crystal; symmetry; system; theory; result
ordered SnS1.5Se0.25Te0.25; R3m; -; PET-OMat-S (machine-learned potential); average volume per atom 26.0 Å^3/atom
cadmium iodide (CdI2); -; I-site Br (Br_I) in a sheet, 1 out of 24; HISS; "theoretical widest DOS gap near the Fermi level E_F 3.818 eV; theoretical E_gap (HOMO-LUMO) 3.818 eV"